DFT results

| Compound | Space group | Case | Functional | Remark | Total fluorine spin population [electrons] | Total oxygen spin population [electrons] | Total strontium spin population [electrons] | Total zirconium spin population [electrons] |
|---|---|---|---|---|---|---|---|---|
| monoclinic ZrO2 | P21/c | F on O's site next to Sr on Zr's site, charge 0, spin 1/2, on the O site with 3 Zr at a mean 2.09 Å, about C1 symmetry | DD-PBE0 on HSE06 geometries | this charge is never the stable one | 0.00 | 1.01 | 0.02 | -0.03 |